First-principles data

Q: What does SOGGA give for ordered BaSi0.5Ge1.5 [Imm2]?
A: The DOS within ~0.4 eV of E_F is 0.488 states/eV per atom.

Task: estimate the vdW-DF-C09 result for Ir replacing Ti in orthorhombic barium titanate (1 out of 6).
Answer: calculated widest gap in the density of states around E_F 1.306 eV and calculated HOMO-LUMO gap 0.000 eV
Experimentally, undoped BaTiO3 (tetragonal perovskite) has a band gap of 3.2 eV (approximate value).

Task: estimate the PBEsol result for a neutral O vacancy (site 3 of 3) in K2BaCuN6O12 [Fmmm] (44-atom cell, from the pure elements).
Answer: ΔE_f 2.1 eV

Q: What does HSE12s give for a 2D form of cobalt(III) chloride (CoCl3) [R-3] (1-layer)?
A: The calculated E_g (direct) is 3.849 eV.

Q: What does PBEsol give for the (1 0 0) Al1 Fe2 Pd8 surface [C2/m] (13.2 Å thick)?
A: The DOS within ~0.2 eV of E_F is 0.687 states/eV per atom, the spin polarisation of the electronic states near the Fermi level is -50.07 % and the maximum site-projected spin moment is 3.350 μ_B.

Q: What does HSE06 give for the (1 0 0) C2 N2 Nb3 Ti1 surface [I4/mmm] (8.8 Å thick)?
A: The calculated energy band gap is 0.0 eV.

Q: What does r²SCAN+D3(BJ)-ATM give for the (110) surface of Ca5AuZn4 [P4/mmm] (10.2 Å film)?
A: The work function is 3.0 eV.

Q: What does PBEsol give for a neutral vacant H site in perovskite cesium calcium hydride [Pm-3m] (40-atom host supercell)?
A: The net spin magnetisation per cell is 1 μ_B and the maximum site-projected spin moment is 0.032 μ_B.

Task: estimate the PET-MAD-S 1.6 (machine-learned potential) result for As1 C1 Ti3 [Cmcm].
Answer: G_H 101.3 GPa, aggregate Young's modulus Y (VRH) 246.6 GPa, maximum phonon frequency at Γ (simulation cell) 642.9 cm-1, ν (Hill average) 0.217, v_L (polycrystal) 7.090 km s⁻¹ and S-wave velocity of the polycrystalline material 4.260 km s⁻¹

Q: What does r²SCAN+rVV10 give for Ge replacing As in arsenic trioxide (As2O3) [C2] (1 out of 12) (remark: doubtful: it includes the strain energy of another functional's geometry)?
A: The substitution energy E_sub is 0.6 eV.

Task: estimate the HSE06 result for the (0 0 1) Au8 Cu2 Mn1 surface [C2/m] (12.1 Å thick) (remark: doubtful: it includes the strain energy of another functional's geometry).
Answer: surface energy γ 1.0 J/m^2

Q: What does HLE17 give for Si replacing Bi in Bi2 Cl1 In1 S4 [C2/m] (1 out of 6)?
A: The net spin magnetisation per cell is 0.998 μ_B and the maximum site-projected spin moment is 0.333 μ_B.

Task: estimate the LDA result for W replacing Zr in ordered Hf0.5Zr0.5N [P-6m2] (1 out of 9).
Answer: DOS within ~0.4 eV of E_F 0.278 states/eV per atom

Q: What does optPBE-vdW give for a neutral Rh-on-Al antisite (next to 5 Al) in BaRhAl6 [P4/mmm] (32-atom cell, from the pure elements) (remark: doubtful)?
A: The ΔE_f is -0.6 eV.

Task: estimate the r²SCAN+rVV10+SOC result for a neutral vacant Au site (site 2 of 3) in Au5 Cu6 Ni1 [Cmmm] (36-atom supercell, referenced to the pure elements) (remark: doubtful: it includes the strain energy of another functional's geometry).
Answer: ΔE_f 1.9 eV

Task: estimate the PBEsol result for a neutral vacant Se site in Au1 K1 Se2 [P4/mbm] (32-atom host supercell).
Answer: calculated widest gap in the density of states around E_F 0.347 eV and calculated HOMO-LUMO gap 0.347 eV

Q: What does r²SCAN+SOC give for a neutral vacant Zn site in Ge1 N1 Sr2 Zn1 [P-1] (30-atom supercell, referenced to the pure elements) (remark: doubtful: it includes the strain energy of another functional's geometry)?
A: The ΔE_f is -0.2 eV.

Q: What does HSE06 give for the (101) surface of BeAg2I4 [I-42m] (11.2 Å film)?
A: The ionization potential is 6.7 eV.

Q: What does PBEsol give for a neutral vacant C site (site 3 of 3) in ordered Hf0.2Ti0.8C [R-3m] (40-atom host supercell)?
A: The DOS within ~0.4 eV of E_F is 0.208 states/eV per atom.

Task: estimate the PBEsol result for a neutral vacant Rh site in Mg1 Rh2 Si1 [Cmcm] (24-atom host supercell).
Answer: DOS within ~0.4 eV of E_F 0.505 states/eV per atom

Task: estimate the r²SCAN+D3(BJ) result for Sb replacing Sn (site 2 of 2) in Se10 Sn3 Ti2 [P-1] (1 out of 6).
Answer: substitution energy E_sub 0.4 eV

Task: estimate the r2SCAN result for Zr replacing Hf in Ge1 Hf1 Ta1 [I4/mmm] (10% Zr doping).
Answer: lattice constant a 3.855 Å, unit-cell edge length c 14.74 Å, average nearest-neighbor distance at the 5-coordinate dopant site 2.796 Å and volume change per atom 0.221 %

Task: estimate the BEEF-vdW result for Co1 Fe1 Ti1 V1 [F-43m] (remark: doubtful: it includes the strain energy of another functional's geometry).
Answer: ΔE_f -0.2 eV atom⁻¹

Task: estimate the PET-OMat-S (machine-learned potential) result for the (001) surface of Pt3AgCu8 [C2/m] (19.2 Å film) (remark: doubtful: the cells may differ in a second way, such as a distortion that only some of them made, so their differences needn't come from the stated change).
Answer: surface energy γ 1.5 J/m^2